Calculated properties

Crystal & Space group & System & Functional & Result \\
\hline
PtPd$_{4}$InGe & #123 & neutral In-on-Pd antisite, 28-atom supercell & HSE & average DOS within approximately ±0.4 eV of the Fermi level 0.158 states/eV per atom \\
AlGaGe2O7 & Cc & - & GGA-PBEsol & E$_{mix}$ (ref. Al$_{2}$Ge$_{2}$O$_{7}$ and Ga$_{2}$Ge$_{2}$O$_{7}$, both C2/c) 1.113 meV atom⁻¹ \\